formula	space group	system	theory	remark	result
As3PTe6	Pm	-	BEEF-vdW	-	lowest q = 0 optical phonon frequency ν_opt (minus sign if imaginary) 36.22 cm⁻¹
Zn2PdBa	#166	-	r²SCAN+SOC	-	cell volume per atom 24.1 Å³/atom
SnZn2GeN4	#82	-	DFT-PBEsol	doubtful	average high-frequency dielectric constant 7.427; directionally averaged lattice thermal conductivity κL at 300 K 44.25 W m-1 K-1; κL (⊥ c, 300 K) 43.13 W m-1 K-1; κL along the c axis at 300 K 46.48 W m-1 K-1; average κL at 300 K (isotopically pure) 48.16 W m-1 K-1; zero-frequency electronic refractive index (directional average) 2.725
Mo2Ru4AgAl	R-3m	-3.6% uniaxial strain along [0001]	DFT-PBEsol	-	density of states within about 0.2 eV of the Fermi energy 0.341 states/eV per atom; strain energy 19.40 meV atom⁻¹; uniaxial stress σ (positive in tension) -12.61 GPa
SnTiO4	#65	-	DD-RSH-CAM	-	calculated Eg (direct) 4.622 eV
Be4ZnSe5	I-4m2	-	SevenNet-l3i5 (machine-learned potential)	-	arithmetic mean of the Voigt and Reuss shear moduli 38.93 GPa; E_VRH 99.23 GPa; elastic modulus C11 132.2 GPa; elastic modulus C12 30.54 GPa; elastic modulus C13 55.90 GPa; elastic modulus C33 111.0 GPa
Mg3BeS4	#215	-	DFT-HSE06	-	calculated energy band gap 4.62 eV
BiSbSTe2	#8	uniaxial strain ε = -2% along [010]	rVV10	-	calculated Eg (direct) 0.302 eV
MgSrAsCl	#160	-	GLLB-SC	-	calculated energy band gap 3.46 eV
Pt2TaS3Se3	#156	-	HSE12s	-	calculated energy band gap 0.00 eV
SnCdSiO5	#15	at 8 gigapascals	DFT-HSE06	-	cell volume per atom 11.5 Å³/atom
W3Ta2Ti	#35	-	DFT-PBEsol	-	density of states within about 0.2 eV of the Fermi energy 0.975 states/eV per atom; arithmetic mean of the Voigt and Reuss shear moduli 79.94 GPa; E_VRH 215.2 GPa; ħω_p (directional average) 5.877 eV; ρ0λ averaged over transport directions 7.611 10⁻¹⁶ Ω m²; VRH Poisson's ratio 0.346